{"formula": "amorphous SiO₂ surface with an OH density of 4.1 nm⁻²", "case": "reaction O-[C3H9Si]* + Al(iBu)3 → O-Al(iBu)2* + [C3H9Si]iBu (Al(iBu)3 = triisobutylaluminium) at a full inhibitor layer of (dimethylamino)trimethylsilane (bound by SiMe3(NMe2) + H* → SiC3H9* + C2H7N; 2.8 per nm²), less one molecule per cell,, lateral cell area: 1.45 nm²", "xc": "r²SCAN+rVV10", "remark": "one patch of a glass that a learned potential made; the slab has a lower form", "Si–C distance between the reacting atoms in the transition state [Å]": 3.36, "Al–O distance between the reacting atoms in the transition state [Å]": 1.89, "Si–O distance between the reacting atoms in the transition state [Å]": 2.67, "Al–C distance between the reacting atoms in the transition state [Å]": 2.02}